- the intermediate in the aqueous cleavage of the Si-N bond of Si(NH2)2(OH)-NH2 (a cluster model of silicon nitride) by water, 3 further explicit waters, in pure water, associative path; at this point: adduct: B3LYP-D4/C-PCM Si–N distance to the leaving group 2.037 Å
- polar orthorhombic (Pca21) HfO2 with Ce on 6.25% of the cation sites, (001) film at -1% biaxial strain, one quasi-random Hf30Ce2O64 cell: r2SCAN (remark: not checked against measurements) average clamped static dielectric constant 21.9, static relative permittivity εr along the film normal at constant strain 23.0, average high-frequency dielectric constant ε∞ 4.86, clamped static relative permittivity along a (long axis) 19.5, static dielectric constant along b at fixed strain 23.4, static dielectric constant along the polar c axis at fixed strain 23.0